Simulation summary

| Compound | System | Functional | Remark | ¹⁷O NMR quadrupolar coupling parameter C_Q [MHz] |
|---|---|---|---|---|
| amorphous Ga2O3 | O atom (bonded to 3 Ga at 1.85 to 1.96 Å) (the higher in coupling of 2 such), defect-free, quenched sample 2 | HSE06 on r2SCAN geometries | such values missed their lab check; a learned potential made the glass | 5.39 |